An F atom (bonded to Cl) of intact adsorbed ClF3 on hydroxylated monoclinic HfO2 (-111) facet with 2.3 terminal OH and 2.3 μ-OH groups per nm² (adsorption density 0.76 nm⁻²) was studied in r²SCAN+rVV10 (remark: partly dissociated, with a bond stretched by over 18%; at best metastable, as a reacted form is lower), where its F–Cl bond length equals 1.76 angstrom and its z coordinate relative to the highest non-hydrogen atom of the slab without adsorbate equals 2.3 angstrom.